Compound	Symmetry	Case	Functional	Remark	Density of states within about 0.4 eV of the Fermi level [states/eV per atom]
tetragonal Zn4Cu3La2Mg	#115	neutral Cu antisite on the Zn site (Cu_Zn) (site 3 of 3), 30-atom cell	r²SCAN+SOC	doubtful: the cells may differ in a second way, such as a distortion that only some of them made, so their differences needn't come from the stated change	0.657